Simulation summary

With SevenNet-0 (machine-learned potential), we obtain for ZrSn2SiO8 [P3m1, #156] (remark: without LO-TO splitting) a highest phonon wavenumber at q = 0 (without LO–TO splitting) of 1069 cm⁻¹.